Computed values

Pb(111) in contact with N-terminated tungsten carbide-structured TaN(0001); r2SCAN+rVV10; work of separation W_sep: 1.61 J/m^2; W_adh (upper limit 2 × metal surface energy): 0.93 J/m^2; Young–Dupré contact angle: 0 deg; interlayer distance at the interface: 2.02 Å
Tl(0001) in contact with Co-terminated CoSi(111); r2SCAN+rVV10; work of separation W_sep: 1.48 J/m^2; W_adh (upper limit 2 × metal surface energy): 0.94 J/m^2; Young–Dupré contact angle: 0 deg; interlayer distance at the interface: 1.89 Å
SiC(110) [F-43m] grown on LuN(100) [Fm-3m]; r2SCAN+rVV10; work of separation W_sep: 1.35 J/m^2; shortest film–substrate distance: 1.83 Å; interface dipole potential step ΔV: 2.10 eV
HfGe2(010) [Cmcm] grown on GaSb(100) [F-43m]; r2SCAN+rVV10 (remark: this method failed a lab check: work of separation); work of separation W_sep: 1.57 J/m^2
Tl(0001) in contact with YAlO3(001); r2SCAN+rVV10 (remark: this method failed a lab check: a work of adhesion's change between two substrates); work of separation W_sep: 0.56 J/m^2; W_adh (upper limit 2 × metal surface energy): 0.56 J/m^2; Young–Dupré contact angle: 79 deg
LaGa2(0001) [P6/mmm] grown on MgSiN2(010) [Pna2_1]; r2SCAN+rVV10 (remark: this method failed a lab check: work of separation); work of separation W_sep: 2.00 J/m^2
TiW(111) [Fd-3m] [bcc (111)] grown on TiGe2(010) [Fddd]; r2SCAN+rVV10; work of separation W_sep: 3.62 J/m^2; shortest film–substrate distance: 2.53 Å; contact potential difference: -1.37 eV
Fm-3m ThSe(100) on P-6m2 WC(10-10); r2SCAN+rVV10; work of separation W_sep: 3.82 J/m^2; shortest film–substrate distance: 2.70 Å; contact potential difference: -2.62 eV